First-principles data

[r2SCAN+rVV10] iron cobalt phosphide FeCoP4 in P2/m, no. 10: density of states within about 0.4 eV of the Fermi level = 0.182 states/eV per atom, spin polarisation near the Fermi level = 26.95 %, largest spin moment on one atom = 0.592 μB
[HSE06] Sr-Au-In-Sn compound Sr2Au4InSn3 in C222, no. 21: density of states within about 0.4 eV of the Fermi level = 0.353 states/eV per atom
[PBEsol] zirconium gallium carbide Zr4GaC2 in Cmcm, no. 63, neutral Zr vacancy (4-fold site), 42-atom cell: density of states within about 0.4 eV of the Fermi level = 0.527 states/eV per atom
[PBEsol] A15 V3Au, Ge at the vanadium position, 1 in 24: density of states within about 0.4 eV of the Fermi level = 1.292 states/eV per atom
[LDA (VWN)] Nb-Co compound Nb3Co in Pm-3n, no. 223, Ir at the Co position, 1 in 8: density of states within about 0.4 eV of the Fermi level = 1.046 states/eV per atom
[HSE06] titanium gallium aluminum germanide Ti4Ga2AlGe5 in C2, no. 5, Nb at the Ti position (12-fold site), 1 in 16: density of states within about 0.4 eV of the Fermi level = 0.350 states/eV per atom
[rVV10] ordered HfSe1.4Te0.6 in Cm, no. 8: density of states within about 0.4 eV of the Fermi level = 0.200 states/eV per atom
[HSE06] Hf4Zr3Ti in Pmn21: density of states within about 0.4 eV of the Fermi level = 0.660 states/eV per atom
[r2SCAN+SOC] Ba-Ag-Cu compound Ba4Ag3Cu in Pmm2, no. 25: density of states within about 0.4 eV of the Fermi level = 0.736 states/eV per atom
[r2SCAN+SOC] zirconium oxide Zr3O in P6_322, no. 182, Bi at the Zr position, 1 in 18: density of states within about 0.4 eV of the Fermi level = 0.650 states/eV per atom
[PBEsol] calcium iridium boride CaIrB in C2/m, no. 12, Hf at the Ca position, 1 in 12: density of states within about 0.4 eV of the Fermi level = 0.364 states/eV per atom
[r2SCAN] Ti4ZnInN2 in P-6m2, S substituting for N, 1 in 8: density of states within about 0.4 eV of the Fermi level = 0.468 states/eV per atom
[LDA] YGa4Al in Pmma, Ni substituting for Al, 1 in 4: density of states within about 0.4 eV of the Fermi level = 0.399 states/eV per atom
[r2SCAN] Cr-Co-Zn compound CrCo2Zn2 in I4/mmm, no. 139, neutral Co-on-Cr antisite, 25-atom cell: density of states within about 0.4 eV of the Fermi level = 0.734 states/eV per atom
[HSE06] zirconium cobalt germanide Zr2CoGe2 in C2/m, no. 12, Hf at the Zr position (15-fold site), 8.33% Hf (remark: doubtful: this method may have relaxed the cell to another structure than the given one): density of states within about 0.4 eV of the Fermi level = 0.409 states/eV per atom
[HSEsol] nickel boride Ni3B in Cmcm, no. 63, Zn at the Ni position (14-fold site), 1 in 18: density of states within about 0.4 eV of the Fermi level = 0.374 states/eV per atom
[r2SCAN] V-Mo compound V13Mo3 in Amm2, no. 38, neutral Mo vacancy (next to 3 Mo and 11 V), 32-atom cell: density of states within about 0.4 eV of the Fermi level = 1.292 states/eV per atom
[HSE06] chromium carbide Cr23C6 in Fm-3m, no. 225, Ge at the Cr position (12-fold site), 1 in 23: density of states within about 0.4 eV of the Fermi level = 0.463 states/eV per atom
[PBEsol] zirconium silicide Zr2Si in I4/mcm, no. 140, Pd at the Si position, 1 in 8: density of states within about 0.4 eV of the Fermi level = 0.735 states/eV per atom
[rVV10] Sc6RuTe2 in P31m: density of states within about 0.4 eV of the Fermi level = 0.989 states/eV per atom
[PBEsol] ZrGe in Pnma, Si substituting for Ge, 1 in 16: density of states within about 0.4 eV of the Fermi level = 0.306 states/eV per atom
[HISS] barium niobium oxide Ba3Nb4O12 in Im-3m, no. 229, Sr at the Ba position, 1 in 6 (remark: doubtful): density of states within about 0.4 eV of the Fermi level = 0.147 states/eV per atom
[AM05] Rh-Al compound RhAl3 in P6_3/mmc, no. 194, Ga at the Al position (3-fold site), 1 in 24: density of states within about 0.4 eV of the Fermi level = 0.231 states/eV per atom
[PBEsol] Zr-Nb-Mo compound ZrNb5Mo10 in I-42m, no. 121, close pair: density of states within about 0.4 eV of the Fermi level = 0.618 states/eV per atom, interaction energy of the pair (negative for attraction) = 0.006 eV
[MS-B86bl] copper oxide CuO in P4_2/mmc, no. 131, P at the O position, 12.5% P: density of states within about 0.4 eV of the Fermi level = 0.462 states/eV per atom
[r2SCAN] yttrium scandium gallium nitride YSc2GaN in P4/mmm, no. 123, neutral interstitial B, 30-atom cell: density of states within about 0.4 eV of the Fermi level = 0.406 states/eV per atom
[optB86b-vdW] AlB2-type TaB2, Nb at the Ta position, 1 in 8: density of states within about 0.4 eV of the Fermi level = 0.319 states/eV per atom
[PBEsol] zirconium silicide Zr5Si4 in P6_3/mcm, no. 193, As at the Si position (13-fold site), 1 in 16: density of states within about 0.4 eV of the Fermi level = 0.476 states/eV per atom
[PBEsol] tantalum molybdenum nitride Ta3MoN4 in P2/m, no. 10, As at the N position (next to 1 Mo and 5 Ta), 1 in 16: density of states within about 0.4 eV of the Fermi level = 0.355 states/eV per atom
[vdW-DF3-opt1] Cu3SbSe4 in P-43m, no. 215, Bi at the Se position, 1 in 16: density of states within about 0.4 eV of the Fermi level = 0.447 states/eV per atom
[PBEsol] Ti3VC2P2 in P3m1, no. 156, neutral C vacancy (next to 6 Ti), 32-atom cell: density of states within about 0.4 eV of the Fermi level = 0.469 states/eV per atom
[AM05] TaNi6In in P4/mmm: density of states within about 0.4 eV of the Fermi level = 0.446 states/eV per atom